Computed values

r²SCAN gives N on O's site in amorphous Ga-Zn oxide (Ga:Zn = 1:2) (charge -1, as a nitride ion, with N bonded to Ga at 1.85 Å, Zn at 1.87 Å, Zn at 1.94 Å, Zn at 1.95 Å) (remark: a learned potential made the glass) a highest harmonic wavenumber of the defect's atoms, with the host held of 711 cm-1 and a Bader charge of that N of -1.57 e.